DFT results

Q: What does ωB97X-D3(BJ) give for gaseous SnH3(NEt2)⁻ (doublet, anion of: (diethylamido)trihydridotin) (remark: the ion is at best metastable)?
A: The max. bond angle H-Sn-N is 166 deg.